Calculations on a neutral In vacancy in InGa2N3 [P63mc] (36-atom cell, from the pure elements) with GGA-PBEsol (remark: doubtful: it includes the strain energy of another functional's geometry) yield a formation energy of 5.89 eV.